First-principles data

Task: estimate the r²SCAN result for tetragonal Ba2 Ge2 O7 Pb1 (I4/mmm, tetragonal) (under 10 GPa).
Answer: calculated band gap 2.2 eV

Q: What does HSE06 give for Pd2TeSeO6 (Cm) (+1% uniaxial strain along [010])?
A: The calculated band gap is 2.6 eV.

Task: estimate the MS1 result for C7Br9N (Fdd2).
Answer: calculated band gap 3.4 eV

Task: estimate the HSE06 result for trigonal Ca3 Ga3 O14 Sb1 Si2 (P321, trigonal) ((0001) plane strained biaxially by +3%, remaining dimensions unchanged).
Answer: calculated band gap 5.1 eV

Task: estimate the PBEsol result for Pd5Ag2Se (I4mm) (on the lattice of Pd5Ag2Te).
Answer: calculated band gap 0.0 eV

Task: estimate the HSE06 result for tetragonal Mn1 V4 (I4/m, tetragonal).
Answer: calculated band gap 0.0 eV

Q: What does LAK give for MgVCo4Ga2 (P4/mmm) (remark: doubtful)?
A: The calculated band gap is 0.0 eV.

Task: estimate the r²SCAN+rVV10 result for C18H10Cl2N2O4 (P21/c) (at 4.5 GPa).
Answer: calculated band gap 0.0 eV

Task: estimate the HSE06 result for monoclinic Ge5 Se1 Sn1 Te5 (Cm, monoclinic).
Answer: calculated band gap 0.7 eV

Task: estimate the rVV10 result for C10H14FeN4O12 (P-1) (at 4 GPa).
Answer: calculated band gap 0.3 eV

Task: estimate the r²SCAN+SOC result for tetragonal tungsten hemiboride (I4/mcm, tetragonal) (under 9 GPa).
Answer: calculated band gap 0.0 eV
Measurements on W2B (I4/mcm) at ambient pressure find a band gap of 0 eV (a metal, no gap).

Q: What does PBEsol give for triclinic C4 Cr1 Hf1 Zr2 (P1, triclinic) (Cm ordered phase)?
A: The calculated band gap is 0.0 eV.

Q: What does HSE06 give for orthorhombic Cd5 Fe1 Zr6 (Immm, orthorhombic) (under 2 GPa)?
A: The calculated band gap is 0.0 eV.

Q: What does r²SCAN give for hexagonal Ga1 Gd1 Zn1 (P63/mmc, hexagonal)?
A: The calculated band gap is 0.0 eV.

Q: What does GAM give for VPt (Pm-3m) (on the lattice of TiPt)?
A: The calculated band gap is 0.0 eV.

Q: What does HSE06 give for Sn3In2Se3Te3 (C2/m)?
A: The calculated band gap is 0.0 eV.

Task: estimate the r²SCAN+SOC result for orthorhombic Mg3 Ti5 (Cmmm, orthorhombic).
Answer: calculated band gap 0.0 eV

Task: estimate the HSE06 result for trigonal Cd2 Pt1 S1 Se2 (P-3m1, trigonal).
Answer: calculated band gap 0.0 eV

Q: What does HSE06 give for anti-rutile dititanium nitride (shear strain of +3% between the [110] and [001] directions)?
A: The calculated band gap is 0.0 eV.

Q: What does r²SCAN+rVV10 give for La2Pt8NiPd (P6/mmm)?
A: The calculated band gap is 0.0 eV.

Q: What does r²SCAN give for orthorhombic Hf2 Nb4 Sc1 Zr1 (Cmm2, orthorhombic) (Cmm2 configuration, 0% heteroatomic pairs)?
A: The calculated band gap is 0.0 eV.

Q: What does HSE12s give for rhombohedral In1 Mg1 O6 Sc1 Si1 (R3, rhombohedral)?
A: The calculated band gap is 5.4 eV.

Task: estimate the HSE06 result for NbMn2Ga (Fm-3m) (spins ferromagnetic).
Answer: calculated band gap 0.0 eV

Task: estimate the r²SCAN result for an atomically thin sheet of tantalum disulphide (uniaxial strain εyy = -1.2%, y in-plane and ⊥ shortest lattice vector).
Answer: calculated band gap 0.0 eV